DFT results

According to rev-vdW-DF2, the band of the antisymmetric N-C stretch of CH3 bonded to N (mixed with the rock of CH3 bonded to N; the higher in wavenumber of 2 such; one mode per cell) at the reacting site after the step SiMe2(NMe2)2 → SiMe2(NMe2)* + NMe2* on bare m-HfO₂(1̄11) (1.3 nm² cell) (remark: the product may have lower forms) has a mean bond length ⟨r⟩ of the stretching bonds of 1.453 Å.
At the r2SCAN+rVV10 level, the band of the O-H stretch of hydrogen-bonded OH bonded to Si (the highest in wavenumber of 3 such; one mode per cell) at the reacting site after the step O-H* + Hf(NMe2)4 → O-Hf(NMe2)3* + HNMe2 on fully OH-covered Si-face 4H-SiC(0001) surface (one OH on each surface Si) (1.0 nm² cell) (remark: an idealized termination; the product may have lower forms) shows a mean bond length ⟨r⟩ of the stretching bonds of 0.971 Å, a longitudinal interatomic force constant (Cartesian IFC) of the bond of 45.0 eV/Å² and a H···O hydrogen-bond length of 2.13 Å.
According to r2SCAN+rVV10, the band of the symmetric Ti-F stretch of F bonded to three Ti (the higher in wavenumber of 2 such; one mode per cell) on TiN(111), with a full layer of F in the places of the next N (0.9 nm² cell) (remark: an idealized termination) has a mean bond length ⟨r⟩ of the stretching bonds of 2.129 Å and a longitudinal interatomic force constant (Cartesian IFC) of the bond of 4.0 eV/Å².
At the r2SCAN+rVV10 level, the band of the Hf-Cl stretch of Cl bonded to Hf (one mode per cell) at the reacting site before the step O-HfCl2(OH)* + H2O → O-HfCl(OH)2* + HCl (earlier: HfCl4 binds at O-H and loses Cl as HCl, then H2O replaces the grafted group's Cl with OH, releasing HCl) on SiO₂(101) (α-cristobalite, 4.9 single silanols/nm²) (1.6 nm² cell) shows a mean bond length ⟨r⟩ of the stretching bonds of 2.339 Å and a longitudinal interatomic force constant (Cartesian IFC) of the bond of 13.3 eV/Å².
According to PBEsol, the band of the P-P stretch of PH2 bonded to P (one mode per cell) at the reacting site after the step PH3(g) + H* → PH2* + H2(g) (at a surface P atom; with one H on each dimer) on In₀.₅Ga₀.₅P(001)-(2×2) surface covered by H (1.3 nm² cell) (remark: the product may have lower forms) has a mean bond length ⟨r⟩ of the stretching bonds of 2.193 Å.
According to r2SCAN+rVV10, the band of the C-H stretch of CH3 bonded to two Rh (the lower in wavenumber of 2 such; one mode per cell) at the reacting site after the step AlMe3 → AlMe2* + Me* on clean Rh(111) surface (1.0 nm² cell) (remark: the product may have lower forms) has a mean bond length ⟨r⟩ of the stretching bonds of 1.166 Å and a longitudinal interatomic force constant (Cartesian IFC) of the bond of 15.6 eV/Å².
According to r2SCAN+rVV10, the band of the C-H stretch of CH bonded to three Si (one mode per cell) at the reacting site before the step Cl* + H* → HCl(g) (at neighbouring atoms of two dimers in one row (Si-Cl and C-H)) on Si(001)-2×1 without spectator adsorbates (2.4 nm² cell) has a mean bond length ⟨r⟩ of the stretching bonds of 1.101 Å and a longitudinal interatomic force constant (Cartesian IFC) of the bond of 29.5 eV/Å².
At the PBEsol level, the band of the Mo-Cl stretch of Cl bonded to Mo (mixed with the Ru-O stretch of O bonded to Mo and Ru; one mode per cell) at the reacting site before the step MoO2Cl* → MoO2* + Cl* (earlier: MoO2Cl2 dissociates at its bond to Cl) on clean Ru(0001) surface (1.0 nm² cell) shows a mean bond length ⟨r⟩ of the stretching bonds of 2.253 Å.
At the r2SCAN+rVV10 level, the band of the Si-N stretch of NH bonded to Hf and Si (one mode per cell) at the reacting site after the step N-H* + Hf(NMe2)4 → N-Hf(NMe2)3* + HNMe2 on amorphous Si₃N₄ surface carrying 4.3 × 10¹⁴ NH₂/cm² and 4.3 × 10¹⁴ NH/cm² (1.2 nm² cell) (remark: one small patch, and a learned potential made the glass; the product may have lower forms) shows a mean bond length ⟨r⟩ of the stretching bonds of 1.710 Å, a longitudinal interatomic force constant (Cartesian IFC) of the bond of 19.6 eV/Å² and a relative weight of the specified vibration in the band of 68 %.
At the PBEsol level, the band of the symmetric Co-Mo stretch of Mo bonded to three Cl, five Co and O (mixed with the motion of the slab's own bonds; one mode per cell) at the reacting site after the step MoOCl4 → MoOCl3* + Cl* on clean Co(0001) surface (0.8 nm² cell) (remark: the product may have lower forms) shows a mean bond length ⟨r⟩ of the stretching bonds of 2.185 Å.
According to PBEsol, the band of the antisymmetric Zn-O stretch of O bonded to four Zn (8 modes per cell) on fluorinated wurtzite ZnO(10-10), with 11.9 F per nm² (1.3 nm² cell) has a mean bond length ⟨r⟩ of the stretching bonds of 1.965 Å.
At the PBEsol level, the band of the O-H stretch of OH bonded to Ga (one mode per cell) at the reacting site before the step O-H* + AlMe3 → O-AlMe2* + CH4 on a-InGaZnO₄ terminated by OH at an areal density of 6.9 nm⁻² (1.2 nm² cell) (remark: one small patch, and a learned potential made the glass) shows a mean bond length ⟨r⟩ of the stretching bonds of 0.971 Å.
According to rev-vdW-DF2, the band of the symmetric C-H stretch of CH3 bonded to Si (3 modes per cell) at the reacting site after the step SiMe3(NMe2) → SiMe3* + NMe2* on clean Cu(110) surface (1.1 nm² cell) (remark: the product may have lower forms) has a mean bond length ⟨r⟩ of the stretching bonds of 1.105 Å.
According to rev-vdW-DF2, the band of the O-H stretch of OH bonded to Ga (2 modes per cell) on GaN(0001) with 0.75 ML OH and 0.25 ML H₂O on the top-layer Ga atoms (1.0 nm² cell) (remark: the slab has an unscreened polarization field) has a mean bond length ⟨r⟩ of the stretching bonds of 0.976 Å.
According to rev-vdW-DF2, the band of the C-C stretch of CH3 bonded to C (mixed with the rock of CH3 bonded to C; the higher in wavenumber of 2 such; one mode per cell) at the reacting site after the step Ge-H* + Hf(NEtMe)4 → Ge-Hf(NEtMe)3* + HNEtMe on Ge(100)-(2×1), with one H on each dimer atom (1.3 nm² cell) (remark: the product may have lower forms) has a mean bond length ⟨r⟩ of the stretching bonds of 1.531 Å.
According to rev-vdW-DF2, the band of the C-H stretch of CH bonded to two C and two Mo (the higher in wavenumber of 2 such; one mode per cell) at the reacting site after the step C5H5* → C5H4* + H* (earlier: Cp is adsorbed alone) on bare Mo(110) (1.1 nm² cell) (remark: the product may have lower forms) has a mean bond length ⟨r⟩ of the stretching bonds of 1.116 Å.
According to PBEsol, the band of the C-H stretch of CH bonded to three C (5 modes per cell) at the reacting site before the step C-H* + Hf(NMe2)4 → C-Hf(NMe2)3* + HNMe2 on (111)-oriented diamond with hydrogen termination (one H per topmost C) (0.9 nm² cell) has a mean bond length ⟨r⟩ of the stretching bonds of 1.116 Å.
According to rev-vdW-DF2, the band of the Zn-C stretch of CH2 bonded to C and Zn (one mode per cell) at the reacting site after the step ZnEt2 → ZnEt* + Et* on clean Ir(111) surface (1.0 nm² cell) (remark: the product may have lower forms) has a mean bond length ⟨r⟩ of the stretching bonds of 1.969 Å.
At the PBEsol level, the band of the symmetric Ta-C stretch of CH bonded to two C and two Ta (mixed with the skeletal bend at CH bonded to two C and two Ta; the higher in wavenumber of 2 such; one mode per cell) at the reacting site after the step RuCp2 → Ru(C5H5)* + C5H5* on bare Ta(110) (1.2 nm² cell) (remark: the product may have lower forms) shows a mean bond length ⟨r⟩ of the stretching bonds of 2.355 Å.